{"compound": "Ir(hfac)(CO)2 adsorbed on Ir(211)", "system": "hfac: hexafluoroacetylacetonate", "method": "rev-vdW-DF2", "remark": "some starts fell apart, so it may be short-lived", "Ir-O bond length within the adsorbate [Å]": 2.23, "longest C-F bond length within the adsorbate [Å]": 1.36}
{"compound": "Ir(CH3C(O)CHC(CH2)O)(CO)2 adsorbed on Al/Ir-terminated IrAl(110)", "method": "rev-vdW-DF2", "Ir-O bond length within the adsorbate [Å]": 2.23, "longest C-O bond length within the adsorbate [Å]": 1.39, "longest Ir-C bond length within the adsorbate [Å]": 2.02}